| Crystal | Space group | System | Method | Cleavage energy [J/m2] |
|---|---|---|---|---|
| GeP | C2/m | sheet, 3 layers | PET-OMat-S+D3(BJ) (machine-learned potential) | 0.5 |